β-Si3N4(0001) with NH2 and NH coverages of 6.0 and 6.0 nm⁻², band of the Si-N stretch of NH2 bonded to Si (mixed with the rock of NH2 bonded to Si; one mode per cell) at the reacting site after the step N-MoCl4* + NH3 → N-MoCl3(NH2)* + HCl (earlier: MoCl5 binds at N-H and loses Cl as HCl; one surface proton had also moved), simulation cell of 1.5 nm² | GGA-PBEsol (remark: not checked against measurements; the product may have lower forms) | IR band intensity per simulation cell (electric field along the surface normal) 1.6 km/mol
bare amorphous InGaZnO4, band of the symmetric Zn-C stretch of CH3 bonded to two Zn (one mode per cell) at the reacting site after the step AlMe2* → AlMe* + Me* (earlier: AlMe3 monomer dissociates at its bond to Me), simulation cell of 1.2 nm² | rev-vdW-DF2 (remark: not checked against measurements; one small patch, and a learned potential made the glass; the product may have lower forms) | IR band intensity per simulation cell (electric field along the surface normal) 2.9 km/mol
SiO2 (amorphous, surface OH: 4.1 nm⁻²), band of the bend of OH bonded to Si (mixed with the Si-O stretch of OH bonded to Si; motion of the slab's own bonds; the 2nd highest in wavenumber of 3 such; one mode per cell) at the reacting site before the step O-H* + O-Si(nPr)Cl2* → (O)2Si(nPr)Cl* + HCl (earlier: Si(nPr)Cl3 binds at O-H and loses Cl as HCl), simulation cell of 1.5 nm² | r2SCAN+rVV10 (remark: not checked against measurements; one small patch, and a learned potential made the glass) | IR band intensity per simulation cell (electric field along the surface normal) 45 km/mol
H-terminated Si(110) (apart from the reaction site), band of the bend of SiH bonded to three Si (6 modes per cell) beside the reacting site before the step SiHCl3(g) → SiHCl2* + Cl* (at two bonded surface atoms (bare Si and bare Si)), simulation cell of 1.3 nm² | GGA-PBEsol (remark: not checked against measurements) | IR band intensity per simulation cell (electric field along the surface normal) 2.5 km/mol
Ru(0001) with no preadsorbed species, band of the antisymmetric C-H stretch of CH2 bonded to C and Ru (one mode per cell) at the reacting site after the step Pt(MeCp)Me3 → C9H15Pt* + H* (Pt(MeCp)Me3 dissociates at a C-H bond of the ring's methyl), simulation cell of 1.0 nm² | GGA-PBEsol (remark: not checked against measurements; the product may have lower forms) | IR band intensity per simulation cell (electric field along the surface normal) 0.0 km/mol
(2×1)-reconstructed Si0.5Ge0.5(100) surface with each dimer atom capped by a single H, band of the antisymmetric N-C stretch of CH3 bonded to N (3 modes per cell) at the reacting site after the step Si-H* + Hf(NMe2)4 → Si-Hf(NMe2)3* + HNMe2, simulation cell of 1.2 nm² | rev-vdW-DF2 (remark: not checked against measurements; one random arrangement of the alloy; the product may have lower forms) | IR band intensity per simulation cell (electric field along the surface normal) 16 km/mol
Ge(100)-(2×1) surface made up of H–Ge–Ge–SH dimers with all SH groups on one side of the row, band of the torsion of SH bonded to Ge (one mode per cell) at the reacting site after the step S-H* + Hf(NMe2)4 → S-Hf(NMe2)3* + HNMe2, simulation cell of 1.3 nm² | GGA-PBEsol (remark: not checked against measurements; the product may have lower forms; rough, from few k-points) | IR band intensity per simulation cell (sum over both field directions parallel to the surface) 19 km/mol
Mo(110) with no preadsorbed species, band of the C-H stretch of CH3 bonded to N (the lower in wavenumber of 2 such; 2 modes per cell) at the reacting site before the step NMe2* → MeN=CH2* + H* (earlier: NMe2 is adsorbed alone), simulation cell of 1.1 nm² | GGA-PBEsol (remark: not checked against measurements) | IR band intensity per simulation cell (electric field along the surface normal) 12 km/mol
W(110) with no preadsorbed species, band of the C-C stretch of CH bonded to two C and W (mixed with the bend of CH bonded to two C and two W; bend of CH bonded to two C and W; the highest in wavenumber of 3 such; one mode per cell) at the reacting site after the step aniline → NHPh* + H* (aniline dissociates at a bond to H), simulation cell of 1.1 nm² | GGA-PBEsol (remark: not checked against measurements; the product may have lower forms) | IR band intensity per simulation cell (electric field along the surface normal) 0.0 km/mol
hydroxylated α-Al2O3(0001), with 5.1 terminal OH and 5.1 bridging OH per nm², band of the bend of OH bonded to Al (one mode per cell), 1.4 nm² cell | r2SCAN+rVV10 (remark: not checked against measurements) | IR band intensity per simulation cell (electric field along the surface normal) 490 km/mol
Ir(111) with no preadsorbed species, band of the Ir-O stretch of O bonded to Ir and Mo (2 modes per cell) at the reacting site before the step MoO2Cl* → MoO2* + Cl* (earlier: MoO2Cl2 dissociates at its bond to Cl), simulation cell of 1.0 nm² | rev-vdW-DF2 (remark: not checked against measurements) | IR band intensity per simulation cell (electric field along the surface normal) 2.3 km/mol